{"compound": "gaseous AsH2(NHMe)", "system": "name: (methylamino)arsine", "method": "binary-encounter-Bethe (BEB) theory on G0W0 levels//ωB97X-D3(BJ)", "remark": "not checked against measurements", "total electron ionization cross section at 10 eV [Å²]": 0.0916, "total electron ionization cross section at 12 eV [Å²]": 0.731, "total electron ionization cross section at 15 eV [Å²]": 1.97, "total electron ionization cross section at 20 eV [Å²]": 4.41, "total electron ionization cross section at 30 eV [Å²]": 7.78, "total electron ionization cross section at 50 eV [Å²]": 10.2}
{"compound": "silyl-transfer reaction SiH2I2 + SiH2Cl2 → SiHCl2SiHI2 + H2 in the gas phase", "method": "ωB97X-D3(BJ)", "r(Si–H) of the reacting bond in the first reactant [Å]": 1.48, "Mayer bond order of the reacting Si-H bond in the first reactant": 0.94, "Hirshfeld charge of Si in the first reactant [e]": 0.24, "length of the reacting H–Si bond in the second reactant [Å]": 1.47, "Mayer bond order of the reacting H-Si bond in the second reactant": 0.94}